DFT results

ordered Mg0.2Cd0.8Te (No. 119) / HSE06 / enthalpy of formation: -0.68 eV atom⁻¹
InCuSiS4 (No. 82), temperature: 300 / Boltzmann equation in the hybrid HSE06 / average κ_L at room temperature (HSE06, BTE): 7.42 W m⁻¹ K⁻¹ / LTC in the most thermally resistive direction at room temperature from the phonon Boltzmann equation at the HSE06 level: 6.59 W m⁻¹ K⁻¹ / κ_ph anisotropy ratio (max/min, 300 K, HSE06-BTE): 1.38 / average phonon linewidth-to-frequency ratio at room temperature from the Boltzmann transport equation with HSE06: 3.02 % / relative weight of the Wigner coherence term in κ_lat at room temperature (BTE with the HSE06 hybrid functional): 1.20 %
Ruddlesden–Popper Sn2Sr3O7 (No. 36) / Boltzmann equation in r²SCAN / relative coherence contribution to the lattice thermal conductivity at room temperature (BTE, r2SCAN): 23.32 % / ratio of κ_L in the most conductive direction to that in the least conductive at room temperature (Boltzmann transport, r²SCAN): 1.36 / 300 K lattice thermal conductivity (LTC) in the lowest-κ direction from r2SCAN Boltzmann transport calculations: 2.05 W m⁻¹ K⁻¹ / r2SCAN Boltzmann-equation mean phonon linewidth relative to frequency at room temperature: 3.78 % / lattice thermal conductivity (κ_xx + κ_yy + κ_zz)/3 at room temperature in r2SCAN: 2.45 W m⁻¹ K⁻¹
Ga2Ge2S5 (No. 33) / r²SCAN / magnetic moment: 0.00 μB/atom
AgZn2AlS4 (silver zinc aluminum sulfide) (No. 121), temperature: 300, mass of: Ag, mass: 23.0 / Boltzmann equation in the hybrid HSE06, with Ag's mass set to 23 / average κ_L at room temperature (HSE06 BTE, one element's mass modified): 8.47 W m⁻¹ K⁻¹ / maximum directional κ_lat at room temperature from the phonon BTE with HSE06 force constants and an artificial mass for one element: 8.80 W m⁻¹ K⁻¹ / lattice thermal conductivity along the least conductive direction at room temperature (BTE, HSE06, atomic mass of one element changed): 7.82 W m⁻¹ K⁻¹ / ratio of maximum to minimum directional lattice thermal conductivity at room temperature from the Boltzmann transport equation with HSE06 and a modified atomic mass for one element: 1.12 / average κ_L without isotope scattering at room temperature (HSE06 BTE, one element's mass modified): 8.60 W m⁻¹ K⁻¹ / HSE06-BTE average phonon linewidth normalized by frequency at room temperature with mass substitution on one element: 2.09 %
K2Cd(CO3)2 (R-3m) / HSE06 / theoretical bandgap: 4.56 eV
Mn5O8 (manganese oxide) (No. 12), start: r²SCAN / DFT (r²SCAN) / starting DFT (r2SCAN) gap for G0W0: 1.00 eV
orthorhombic Ca3AsN / HSE06 / theoretical bandgap: 1.68 eV